With DFT (LDA), we obtain for the (11-20) surface of eta-Ti3N2 [R-3m] (7.5 Å film) a calculated electronic band gap of 0.00 eV.